DFT results

Q: What does PBE give for a monoclinic intermetallic Fe3Ni2(100) slab [C2/m, No. 12] (d_slab = 5.8 Å)?
A: The density of states within about 0.2 eV of the Fermi level is 1.112 states/eV per atom, the spin polarisation near the Fermi level is -66.29 % and the largest spin moment on one atom is 2.729 μB.

Q: What does r2SCAN+D3(BJ) give for an orthorhombic rubidium thallium telluride RbTlTe(010) slab [Pnma, No. 62] (d_slab = 5.1 Å)?
A: The calculated smallest direct gap is 1.790 eV.

Task: estimate the PBEsol result for Cu substituting for Ru in RuPtCoAl3 [P4mm] (1 in 4) (remark: doubtful: the average over energy may be far from the value at the Fermi level itself, and can even change the other way).
Answer: spin polarisation near the Fermi level 2.48 %

Q: What does PBE+D3(BJ) give for S substituting for Br (site 4 of 12) in monoclinic sodium lithium niobium bromide NaLiNb2Br12 [Pc, No. 7] (substitution level 1/24)?
A: The lattice constant a is 6.642 Å, the lattice constant b is 7.182 Å, the lattice constant c is 19.34 Å, the mean distance from the doped site to its nearest neighbour is 2.151 Å and the change in volume per atom is 0.338 %.